Computed values

r2SCAN meta-GGA predicts that CdLu<sub>2</sub>S<sub>4</sub> thiospinel (1 0 0) (remark: may be polar) has a surface formation energy of 0.8 J/m2. the study of adsorption in HSE06+D4 (starting from r²SCAN's structures) predicts that Pt<sub>3</sub>Sb<sub>2</sub> (0 1 0) in Ibam, #72 has a HSE06+D4 adsorption energy of hydrogen of -0.29 eV, an E<sub>ads</sub> of CO (HSE06+D4) of -1.08 eV and a HSE06-D4 adsorption energy of H relative to that of CO of 0.79 eV.